Crystal & Method & Remark & Calculated Tauc bandgap E$_{g}$ [eV] & n at 633 nm \\
\hline
amorphous Sn65Zn23Si12 oxide & r2SCAN with HSE06's shift & a learned potential made the glass & 2.445 & 2.004 \\